| Compound | Symmetry | System | Method | Result |
|---|---|---|---|---|
| Zr2Tl4Si3O12 | R-3c | - | r2SCAN | magnetic moment 0.00 μB per atom |
| Sc2SiSb | Cmcm | - | PBEsol | formation energy -0.87 eV per atom |
| BaIr2Ga4Ge | I4/mcm | (001) surface | r2SCAN | surface energy 0.21 J/m² |
| HgSc2Hf2N3 | P63/mmc | (10-11) surface | LDA | surface energy 1.91 J/m² |